Calculated properties

| crystal | symmetry | theory | N(E_F) including spin-orbit coupling [per eV per atom] |
|---|---|---|---|
| SrFe4Am3O12 | Pm | r²SCAN+U | 0.50 |
| PdGeTe4 | Cmc21 | r²SCAN+rVV10 | 0.31 |
| CuAu7Ga2Sb2 | I4/mmm | r2SCAN meta-GGA | 0.33 |
| SrBi2 | Cmcm | r²SCAN+rVV10 | 0.31 |